Simulation summary

HSE06 predicts that the (100) surface of ScZr2In3 [Cmmm] (4.4 Å film) (remark: doubtful: it includes the strain energy of another functional's geometry) has a surface energy of 1.27 J/m2.